Computed values

With DD-PBE0 on HSE06 geometries, we obtain for the O_C–Be_C complex in carbon (space group Fd-3m) (charge -1, spin 1/2, about Cs symmetry, nucleus: C with 4 C at 1.48 to 1.55 Å, 1.48 Å from the atom with the most spin, mean of 2 alike) an isotropic HFCC for ¹³C of -26.4 MHz, a ¹³C anisotropic hyperfine parameter b (A∥ = a + 2b) of 1.10 MHz and a local spin population from Voronoi analysis of -0.002 electrons.

With HSE06, we obtain for Ag_Si in 4H-carborundum (4H polytype, charge +1, spin 1, on the hexagonal site of Si, about C1 symmetry, nucleus: C with 3 Si at 1.85 to 1.86 Å and 1 Ag at 2.15 Å, with the most spin, mean of 2 alike) an isotropic HFCC for ¹³C of 22.3 MHz, a ¹³C anisotropic hyperfine parameter b (A∥ = a + 2b) of 20.5 MHz, a local spin population from Voronoi analysis of 0.448 electrons, a net s-electron spin within the atom's projector augmented-wave sphere of 0.015 electrons and an atomic p spin population ρ_p (PAW sphere) of 0.239 electrons.